1. monoclinic HfO2 [P2_1/c, No. 14], point defect Os_Hf, N↑ − N↓ equivalent to 3 μB at q = +1 and 2 μB at q = 0: HSE06 (remark: such values missed their lab check) E(q = +1, R_eq of q = 0) − E(q = +1, R_eq of q = +1) 0.82 eV, Huang-Rhys parameter for charge state +1, from the relaxed geometry of charge state 0 16, accepting-mode phonon energy ħΩ for charge state +1, along the +1/0 configuration coordinate 42 meV, E(q = 0, R_eq of q = +1) − E(q = 0, R_eq of q = 0) 0.84 eV, Huang-Rhys parameter for charge state 0, from the relaxed geometry of charge state +1 17, accepting-mode phonon energy ħΩ for charge state 0, along the +1/0 configuration coordinate 42 meV
2. beta-Si3N4 [P63/m], interstitial Fe, net spin 2 μB at charge -2 and 1 μB at charge -3: DD-r2SCAN (remark: the same atoms are lower as another defect; may be a broken-symmetry spin state; such values missed their lab check) E(q = -2, R_eq of q = -3) − E(q = -2, R_eq of q = -2) 0.91 eV, Huang-Rhys parameter for charge state -2, from the relaxed geometry of charge state -3 24, accepting-mode phonon energy ħΩ for charge state -2, along the -2/-3 configuration coordinate 31 meV, E(q = -3, R_eq of q = -2) − E(q = -3, R_eq of q = -3) 0.82 eV, Huang-Rhys parameter for charge state -3, from the relaxed geometry of charge state -2 21, accepting-mode phonon energy ħΩ for charge state -3, along the -2/-3 configuration coordinate 32 meV
3. wurtzite GaN [P63mc], interstitial W, net spin 1 μB at charge +3 and 2 μB at charge +2, in a metastable form at charge +2: r2SCAN (remark: from an extrapolated curve; such values missed their lab check) E(q = +2, R_eq of q = +3) − E(q = +2, R_eq of q = +2) 0.51 eV, Huang-Rhys parameter for charge state +2, from the relaxed geometry of charge state +3 24
4. α-quartz O2Si [P3_221, No. 154], point defect Fe_i, net magnetization 3 μB (q = +1), 4 μB (q = 0), metastable geometry for q = 0: HISS (remark: from an extrapolated curve; such values missed their lab check) E(q = 0, R_eq of q = +1) − E(q = 0, R_eq of q = 0) 2.47 eV, Huang-Rhys parameter for charge state 0, from the relaxed geometry of charge state +1 73
5. 4H-CSi [P6_3mc, No. 186], point defect Ag_i, net magnetization 1 μB (q = 0), 0 μB (q = -1), metastable geometry for q = 0: DD-r2SCAN (remark: one charge is never the lowest (negative U); such values missed their lab check) E(q = 0, R_eq of q = -1) − E(q = 0, R_eq of q = 0) 0.46 eV, Huang-Rhys parameter for charge state 0, from the relaxed geometry of charge state -1 7.6, accepting-mode phonon energy ħΩ for charge state 0, along the 0/-1 configuration coordinate 55 meV, E(q = -1, R_eq of q = 0) − E(q = -1, R_eq of q = -1) 0.43 eV, Huang-Rhys parameter for charge state -1, from the relaxed geometry of charge state 0 6.8, accepting-mode phonon energy ħΩ for charge state -1, along the 0/-1 configuration coordinate 56 meV